At the r2SCAN + T-matrix and Boltzmann transport level, substitutional O in diamond-cubic Ge (neutral, O relaxed off-center, defect concentration 1 × 10²⁰ cm⁻³) (remark: this method missed its lab check; rough, as an atom is too loosely held to be harmonic; sensitive to a small gap between the defect's levels) shows a ⟨τ_ph-def⁻¹⟩ at 0.5 THz (mass difference only) of 0.0065 ns⁻¹, a ⟨τ_ph-def⁻¹⟩ at 1 THz (mass difference only) of 0.11 ns⁻¹, a ⟨τ_ph-def⁻¹⟩ at 1.5 THz (mass difference only) of 0.61 ns⁻¹, a ⟨τ_ph-def⁻¹⟩ at 2 THz (mass difference only) of 3.6 ns⁻¹, a ⟨τ_ph-def⁻¹⟩ at 3 THz (mass difference only) of 23 ns⁻¹ and a ⟨τ_ph-def⁻¹⟩ at 4 THz (mass difference only) of 32 ns⁻¹.